Computed values

We ran LAK on r2SCAN geometries on a Ga atom (with a share of the trapped electrons; neighbours O at 1.86, 1.88 and 2.03 Å; nearest metal Ga at 2.48 Å; 1.64 Å from the defect) at an O vacancy holding one H (charge -1; as H on metal; the missing O was bonded to 1 In, 2 Ga and 1 Zn; nearest metals Ga at 1.6 Å, Ga at 1.6 Å, Zn at 2.1 Å, In at 2.1 Å and In at 3.7 Å) in amorphous In-Ga-Zn oxide (In:Ga:Zn = 2:1:1) (remark: such values missed their lab check; a learned potential made the glass; it may ionize in a larger cell; metals trap two of the electrons, and in HSE06 such forms are almost never as stable as charge +1) and found that its quadrupole coupling C_Q of ⁷¹Ga is -24.2 MHz and its field-gradient asymmetry η is 0.71.

When [Ti(H<sub>2</sub>O)<sub>6</sub>]³⁺(aq) + C<sub>3</sub>H<sub>2</sub>O<sub>4</sub>²⁻(aq) ⇌ [Ti(C<sub>3</sub>H<sub>2</sub>O<sub>4</sub>)(H<sub>2</sub>O)<sub>4</sub>]⁺(aq) + 2 H<sub>2</sub>O (ligand, in any protonation state: malonate) is calculated with ωB97M-V/SMD//B3LYP-D4 with no outer waters (remark: this method missed its lab check; the method's mean absolute error on like measurements is 9.3 log units), the log10 of the binding constant at 25 °C is 24.7 and the standard Gibbs energy of reaction at 25 °C is -141.0 kJ/mol.

When an antiparallel bilayer of Sb2Te3 sliding from AbCaB CbAcB to AbCaB AcBaC stacking (bottom-up stacking notation, uppercase anions) is calculated with r2SCAN+rVV10, the lattice constant (fixed at the lone layer's) is 4.263 Å.

When the recoil ejection of H from the surface of initially bare β-Si3N4(10-10), then modified (added HF: 0.8 per nm²) (single trajectory, H bonded to 1 surface N atom and 1.33 Å lower than the highest atom, given 4.832 eV of kinetic energy along the outward normal, 1.32 nm² supercell, T = 0 K) is calculated with r2SCAN molecular dynamics, the gain in potential energy (at 1.9 fs) is 1.81 eV, the gain in potential energy (at 4.7 fs) is 3.80 eV, the gain in potential energy (at 12.92 fs) is 4.17 eV and the gain in potential energy (at 22.79 fs) is 4.08 eV.

When monoclinic (P21/c) HfO2 with La on 12.5% of the cation sites and compensating vacancies on 3.12% of the O sites, with the dopants filling adjacent cation planes in turn, normal to the polar phase's c axis (stress-free, Hf28La4O62 cell) is calculated with r2SCAN+rVV10, the monoclinic angle is 98.0 degrees and the volume per cation site is 35.48 Å³.

When the reaction In-O-H* + AlMe3 → In-O-AlMe2* + CH4 (next cycle's ligand exchange; following O-H* + InMe3 → O-InMe2* + CH4 and then O-InMe2* + H2O → O-InMe(OH)* + CH4 and then O-InMe(OH)* + H2O → O-In(OH)2* + CH4; the grafted In is bonded to one O and one OH of the surface) on α-cristobalite SiO2(101) with 4.9 single silanols per nm² (1.63 nm² cell) is calculated with HSE06-D3(BJ)//r2SCAN+rVV10 with a ωB97M-V cluster correction (remark: r2SCAN+rVV10 missed its lab check on barriers; the barrier counts from a state in which a bond has already changed; the starting surface has a lower form), the transition-state energy (relative to the separated reactants) is -1.10 eV and the reverse barrier (from an intermediate) is 1.42 eV.

When a wurtzite-phase Al<sub>0.86</sub>B<sub>0.14</sub>N (0001) layer between two grounded Si-terminated CoSi<sub>2</sub> (111) contacts (8 cation planes thick, ordered alloy with zigzag chains of the rarer cation, fluorite-type CoSi2 strained to fit the film, abrupt single-domain model, at the interface that the polarization points away from) is calculated with r2SCAN+rVV10 (remark: not checked against measurements; the electrode is strained by up to 7.1%; an electrode reconstructed), the distance from the film's outermost cations to the electrode's first plane is 2.34 Å, the buckling of the electrode's first plane is 0.28 Å, the Bader charge of the nearer half of the electrode is 5.68 e/nm², the mean Bader charge of the film's outermost N is -2.30 e and the greatest height of the film's N beyond its outermost cations is 0.67 Å.

When gaseous MoCl5(NH2) (name: amidopentachloromolybdenum) is calculated with G0W0@ωB97X-D3(BJ)//ωB97X-D3(BJ) (remark: not checked against measurements), the binding energy of occupied level 7 (counted from the highest, with levels of like energy grouped) is 13.0 eV, the binding energy of occupied level 8 (counted from the highest, with levels of like energy grouped) is 13.4 eV, the binding energy of occupied level 9 (counted from the highest, with levels of like energy grouped) is 14.1 eV, the binding energy of occupied level 10 (counted from the highest, with levels of like energy grouped) is 14.4 eV, the binding energy of occupied level 11 (counted from the highest, with levels of like energy grouped) is 14.7 eV and the binding energy of occupied level 12 (counted from the highest, with levels of like energy grouped) is 16.1 eV.

We ran B3LYP-D4/C-PCM on the intermediate in the aqueous cleavage of the Si-O bond of Si(OH)2F-OSiH3 (a cluster model of SiO2) by F⁻ (no further explicit waters, etchant at 1 mol/L, associative path; at this point: adduct) and found that its Si-O distance (bond to the leaving group) is 1.674 Å.

We ran PBEsol ΔSCF on r2SCAN+rVV10 geometries on a Cl atom (in Cl3Hf; bonded to Hf; one of 2 alike) of reacted HfCl4 (split into Cl3Hf (on O and W) and Cl (on W)) on W(110)-(2×1)-O (θ = 1/2, 3-fold hollow sites) (adsorbate coverage of 0.88 per nm²) (remark: its lab check passed, but had no case like this; other products may be lower) and found that its core-level Cl 2p3/2 binding energy (from the Fermi level, calibrated to one measured line) is 198.67 eV.

When the As–Si complex (As<sub>Si</sub>–Si<sub>C</sub>) in 4H-silicon carbide (4H polytype, charge -1, on the C site with 4 Si at 1.88 to 1.90 Å and the Si site with 4 C at 1.88 to 1.89 Å, atom: C with 3 Si at 1.83 to 1.87 Å and 1 As at 2.06 Å, 2.1 Å from the defect) is calculated with r2SCAN ΔSCF (remark: such values missed their lab check), the core-level C 1s binding-energy shift (relative to the same site in the perfect crystal) is -1.14 eV, the core-level C 1s binding-energy shift (relative to the mean over C's sites in the perfect crystal) is -1.11 eV, the initial-state part of the C 1s shift (relative to the same site in the perfect crystal) is -0.62 eV and the final-state (screening) part of the C 1s shift (relative to the same site in the perfect crystal) is -0.52 eV.

We ran r2SCAN with half a core hole on an O atom (neighbours Ga at 1.86 Å (which has 4 O), Zn at 1.91 Å (4 O), In at 2.11 Å (5 O)) in non-crystalline In–Ga–Zn oxide with [In]:[Ga]:[Zn] = 2:3:1 (melt-quench model no. 7, without defects, 1 eV smearing, energy calibration from the experimental ZnO peak position) (remark: not checked against measurements; a learned potential made the glass) and found that its peak cross-section of the O K-edge absorption (1st of 3 peaks) is 1.03 Mb, its peak cross-section of the O K-edge absorption (2nd of 3 peaks) is 1.16 Mb and its peak cross-section of the O K-edge absorption (3rd of 3 peaks) is 0.53 Mb.

When ZrN(100), initially unterminated, after 4.8 N/nm² were exchanged for 3 F each (surface unit cell of 0.84 nm²) is calculated with r2SCAN+rVV10 (remark: a rebuilt layer, which a real surface needn't reach; its electronic state is in doubt), the mean Bader charge (added F bonded to 2 Zr) is -0.77 e and the mean F-Zr bond length (added F bonded to 2 Zr) is 2.137 Å.

We ran DFT-r2SCAN on substitutional Ag on the N site in AlTi<sub>2</sub>N (space group P6<sub>3</sub>/mmc, #194) (remark: not checked against measurements) and found that its solution energy (against bulk Ag and N2) is 10.23 eV.

When Ag on Zn's site next to Si on Zn's site in wurtzite ZnO (space group P63mc) (charge +1, C1 symmetry, local vibrational mode: the 3rd highest of 5) is calculated with PBEsol at r2SCAN's lattice (remark: its lab check passed, but had no case like this), the harmonic wavenumber is 791 cm-1.

When the Al–H complex (Al<sub>C</sub>–H<sub>i</sub>) in diamond (carbon) (net magnetization 1 μB (q = -1), 0 μB (q = -2)) is calculated with HSE06 + one-dimensional multiphonon theory (remark: the pair isn't bound at some charges; such values missed their lab check badly, and real capture can be far faster), the direct multiphonon capture cross-section at 300 K (electron capture at charge -1) is 4.6e-19 cm², the direct multiphonon capture cross-section at 150 K (electron capture at charge -1) is 4.9e-20 cm², the direct multiphonon capture cross-section at 450 K (electron capture at charge -1) is 1.3e-18 cm², the direct multiphonon capture coefficient at 300 K (electron capture at charge -1) is 7.7e-12 cm³/s and the activation energy of the capture cross-section near 300 K (electron capture at charge -1) is 0.07 eV.

When an O vacancy holding one H in amorphous Sn-Zn oxide (Sn:Zn = 1:2) (charge +1, with H bonded to Zn at 1.64 Å, Zn at 1.69 Å, and 2.49 Å from the nearest O) is calculated with DFT-r2SCAN (remark: a learned potential made the glass; this method's wavenumbers just missed their lab check), the highest harmonic wavenumber of H is 1717 cm-1 and the Bader charge of H is -0.41 e.

We ran DFT-r2SCAN on an O atom (bonded to 4 In; 3.31 Å from the defect) at an O vacancy holding one H (charge +1; as H on metal; the missing O was bonded to 2 Ga and 1 Zn; nearest metals Ga at 1.8 Å, Zn at 1.9 Å, Ga at 2.8 Å, Ga at 3.2 Å and In at 3.5 Å) in non-crystalline In–Ga–Zn oxide with [In]:[Ga]:[Zn] = 10:1:1 (remark: not checked against measurements; a learned potential made the glass; without the cell's charged background, about 0.2 eV higher per unit of positive charge; with the core hole its sign may differ) and found that its initial-state O 1s binding-energy shift (relative to its element's mean in the defect-free film) is -0.32 eV and its initial-state O 1s binding-energy shift (relative to the same atom without the defect) is -0.08 eV.

When Cr on Al's site in α-Al2O3 (space group R-3c) (charge +2, spin 1/2, about C1 symmetry, nucleus: Al with 6 O at 1.84 to 1.95 Å, 3.3 Å from the atom with the most spin) is calculated with DFT-HSE06 (remark: the isotropic part lacks core polarization), the isotropic ²⁷Al hyperfine coupling a is 7.93 MHz and the axial ²⁷Al hyperfine coupling b (A∥ = a + 2b) is 1.24 MHz.

We ran DFT-PBEsol on Sr/Ta co-doped orthorhombic Pbcn Hf<sub>0.5</sub>Zr<sub>0.5</sub>O<sub>2</sub> with 3.12% Sr and 6.25% Ta on the cation sites (stress-free, Zr<sub>15</sub>Hf<sub>14</sub>Ta<sub>2</sub>SrO<sub>64</sub> SQS supercell, one configuration) (remark: not checked against measurements) and found that its energy relative to the polar Pca21 phase is 77.2 meV per formula unit.

We ran DFT-r2SCAN on Pd_Ta in a-Ta<sub>40</sub>W<sub>35</sub>Si<sub>25</sub> (arithmetic mean over sites) (remark: a learned potential made the glass) and found that its Bader charge of Pd is -0.77 e, its Bader volume of Pd is 16.8 Å³, its magnetic moment of Pd is 0 μB and its distance from Pd to its nearest atom is 2.45 Å.

We ran rev-vdW-DF2 on the reaction HCOOH* → HCO* + OH* on Ru(0001) precovered with 1.3 cod per nm² (1.59 nm² cell, cod: 1,5-cyclooctadiene) (remark: not checked against measurements) and found that its reaction energy (each species adsorbed separately) is -0.51 eV.

We ran DFT-HSE06 on Co on Mg's site in MgZnSe2 (space group P-4m2) (an ordered alloy) (remark: less sure for a partly filled d or f shell; a charge may not be stable; the host's gap may be too narrow; this method missed its lab check) and found that its transition level above valence band (0/-1) is 2.92 eV and its transition level below conduction band (0/-1) is 0.02 eV.

When the reaction Cd* + 2 F* + pyridine(g) → Cd vacancy + CdF2(py)(g) (py = pyridine) at a top Cd atom (originally bonded to 7 F) on (111) facet of CdF<sub>2</sub> (surface unit cell of 1.50 nm²) is calculated with r2SCAN+rVV10 (remark: not checked against measurements), the overall reaction energy per atom removed is 3.78 eV.

We ran DFT-r2SCAN on the Ge–Ge complex (Ge<sub>Zr</sub>–Ge<sub>Zr</sub>) in monoclinic zirconium oxide (space group P2<sub>1</sub>/c, #14) (net charge 0 e) (remark: such values missed their lab check, which had only other elements) and found that its initial-state Zr 3d binding-energy shift from the perfect crystal (one atom 2.8 Å from the defect's centre) is 0.03 eV and its initial-state Zr 3d binding-energy shift from the perfect crystal (one atom 5.4 Å from the defect's centre) is 0.25 eV.

When the F–N complex (F<sub>O</sub>–N<sub>O</sub>) in ferroelectric orthorhombic hafnium dioxide (charge -1, spin 1/2, on the O site with 3 Hf at a mean 2.10 Å and the O site with 4 Hf at a mean 2.18 Å, about C1 symmetry, nucleus: Hf with 7 O at 2.06 to 2.25 Å, 3.15 Å from the atom with the most spin) is calculated with PBEsol on HSE06 geometries (remark: this charge is never the stable one; the electron may be partly the host's own), the net spin on the atom (in its Voronoi cell) is 0.203 electrons.

We ran DFT-r2SCAN on an O atom (bonded to 3 Ga; 3.15 Å from the defect) at an O vacancy (charge +2; the missing O was bonded to 1 In and 2 Ga; nearest metals In at 2.3 Å, Ga at 2.5 Å, Ga at 2.9 Å, Ga at 3.1 Å and Ga at 3.3 Å) in amorphous In-Ga oxide (In:Ga = 1:5) (remark: not checked against measurements; a learned potential made the glass; includes a lasting rearrangement of the glass; without the cell's charged background, about 0.2 eV higher per unit of positive charge; with the core hole its sign may differ) and found that its initial-state O 1s binding-energy shift (relative to its element's mean in the defect-free film) is 0.32 eV and its initial-state O 1s binding-energy shift (relative to the same atom without the defect) is -0.20 eV.

We ran r2SCAN+rVV10 on the etch step (*Si)2(*SiH)SiF + F(g) → (*Si)(*SiH)SiF2 + *Si• (F• breaking the Si-Si back bond) on Si(100)-(2×1), with one H on each dimer atom (1.18 nm² cell) and found that its zero-point correction to the reaction energy (from the separated reactants to the product) is 0.06 eV.

When the gas-phase protolysis Ni(Me-amd)2 + N2H4 → Ni(Me-amd)(NH2NH) + HMe-amd (HMe-amd: N,N'-dimethylacetamidine, Me-amd: N,N'-dimethylacetamidinate) is calculated with PBE0-D3(BJ)//ωB97X-D3(BJ) (remark: the same calculation in ωB97M-V missed its lab check on transition metals' reaction enthalpies), the reaction enthalpy at 298 K is 37.1 kJ/mol.

When an As vacancy near the heterointerface of In<sub>0.5</sub>Al<sub>0.5</sub>As grown pseudomorphically on In<sub>0.5</sub>Ga<sub>0.5</sub>As(001) (0.7 Å into the In0.5Ga0.5As from interface 1, at a site bonded to 1 Al + 1 Ga + 2 In) is calculated with DFT-HSE06 (remark: one site in one model; one charge is only metastable; the defect moves or rebonds away from this site; not converged with the cell's size; this method missed its lab check; includes rebonding), the mass-weighted displacement ΔQ between the charge states (-1/-3) is 12.5 amu^½ Å.

We ran RPBE//r2SCAN+rVV10 on the reaction HfH* + F* + SiH4(g) → HfH2* + SiH3F(g) at a top Hf atom (originally bonded to 6 F) on amorphous HfOF<sub>2</sub> (surface unit cell of 1.39 nm²) (remark: not checked against measurements; one site of one small amorphous model) and found that its reaction energy of the ligand's uptake is 0.80 eV.

When substitutional Au on the Ga site in cubic gallium(III) arsenide (net magnetization 1 μB (q = -1), 0 μB (q = -2)) is calculated with DD-r2SCAN, the mass-weighted displacement ΔQ between the charge states (-1/-2) is 2.33 amu^½ Å and the largest displacement of an atom between the charge states (-1/-2) is 0.08 Å.